Computed values

## orthorhombic Pb$_{3}$WO$_{5}$I$_{2}$ [Cmcm, no. 63]
r²SCAN results
ΔH$_{f}$: -1.57 eV/atom

## cubic Ce$_{3}$Tl [Pm$\bar{3}$m, no. 221]
r²SCAN results
ΔH$_{f}$: -0.27 eV/atom

## rhombohedral GdBrCl [R3m, no. 160]
HSE06+D3 results
ΔH$_{f}$: -2.12 eV/atom

## tetragonal Ba$_{2}$MgGe$_{2}$O$_{7}$ [P$\bar{4}$2$_{1}$m, no. 113]
r2SCANh results
ΔH$_{f}$: -2.61 eV/atom

## hexagonal Tm$_{2}$Ir$_{3}$Cu [P6$_{3}$/mmc, no. 194]
r²SCAN results
ΔH$_{f}$: -0.74 eV/atom

## orthorhombic HfTi$_{2}$N$_{3}$Br$_{3}$ [Pmmn, no. 59]
GGA-PBE results
ΔH$_{f}$: -1.46 eV/atom

## K2PtAs2 [Cmcm], no spin
GGA-PBE results
ΔH$_{f}$: -0.51 eV/atom

## NaCrHfTe4 [Cm]
r²SCAN results
ΔH$_{f}$: -0.84 eV/atom

## orthorhombic Li$_{2}$MnSe$_{2}$ [Pmn2$_{1}$, no. 31]
r2SCAN+rVV10 results
ΔH$_{f}$: -1.19 eV/atom

## Na2P3 [C2/m]
r2SCAN+rVV10 results
ΔH$_{f}$: -0.42 eV/atom

## monoclinic Na$_{2}$(N$_{3}$)I [P2$_{1}$/c, no. 14]
r2SCAN+rVV10 results
ΔH$_{f}$: -0.58 eV/atom

## trigonal La$_{2}$SiCl$_{2}$ [P$\bar{3}$m1, no. 164]
r²SCAN results
ΔH$_{f}$: -1.88 eV/atom

## tetragonal Zr$_{2}$Co$_{3}$Bi$_{2}$ [P$\bar{4}$m2, no. 115]
r²SCAN results
ΔH$_{f}$: -0.12 eV/atom

## CuInF6 [P42nm]
HSE results
ΔH$_{f}$: -2.04 eV/atom

## Rb2CrF4 [P21/c]
r2SCAN+U results
ΔH$_{f}$: -2.87 eV/atom

## rhombohedral La$_{2}$Mg$_{3}$Al [R$\bar{3}$m, no. 166]
r²SCAN results
ΔH$_{f}$: -0.24 eV/atom

## monoclinic CoTa$_{2}$O$_{6}$ [C2/c, no. 15]
r2SCAN+U results
ΔH$_{f}$: -2.80 eV/atom

## triclinic NaBa$_{2}$FeS$_{4}$ [P$\bar{1}$, no. 2]
r²SCAN results
ΔH$_{f}$: -1.68 eV/atom

## TiVCP [P-3m1]
r²SCAN results
ΔH$_{f}$: -0.97 eV/atom

## tetragonal KCuO [I4$_{1}$/amd, no. 141]
r²SCAN results
ΔH$_{f}$: -1.00 eV/atom

## Ce4AuN4Br3 [P4mm]
r²SCAN results
ΔH$_{f}$: -1.73 eV/atom

## monoclinic Li$_{2}$Ni$_{2}$TeO$_{6}$ [Cm, no. 8]
HSE results
ΔH$_{f}$: -1.55 eV/atom

## cubic CsMnMoCl$_{6}$ [F$\bar{4}$3m, no. 216]
GGA-PBE results
ΔH$_{f}$: -1.15 eV/atom

## trigonal Mg$_{2}$NbNi$_{3}$As$_{3}$ [P3m1, no. 156]
r²SCAN results
ΔH$_{f}$: -0.49 eV/atom

## tetragonal CoRu$_{4}$Al$_{5}$ [P4/mmm, no. 123]
r²SCAN results
ΔH$_{f}$: -0.67 eV/atom

## tetragonal RbLaTiO$_{4}$ [P4/nmm, no. 129]
r²SCAN results
ΔH$_{f}$: -3.19 eV/atom

## NbOTe [P4/nmm]
r2SCAN+rVV10 results
ΔH$_{f}$: -1.58 eV/atom

## Na2MgThO4 [P2/m]
r²SCAN results
ΔH$_{f}$: -2.75 eV/atom

## monoclinic Ho$_{2}$(BF$_{4}$)$_{3}$F$_{3}$ [C2, no. 5]
HSE results
ΔH$_{f}$: -3.51 eV/atom

## monoclinic Na$_{2}$SrSnI$_{6}$ [P2$_{1}$/m, no. 11]
r²SCAN results
ΔH$_{f}$: -1.31 eV/atom

## trigonal LiTlF$_{4}$ [P3, no. 143]
r²SCAN results
ΔH$_{f}$: -2.37 eV/atom

## orthorhombic Lu$_{2}$B$_{3}$C$_{5}$ [Amm2, no. 38]
r²SCAN results
ΔH$_{f}$: -0.25 eV/atom